Computed values

LiZn2GaS4 (I-42m) by r2SCAN+D4 => static dielectric constant 7.9
SrIn2PbCl6 (R3) by PBEsol => static dielectric constant 14.9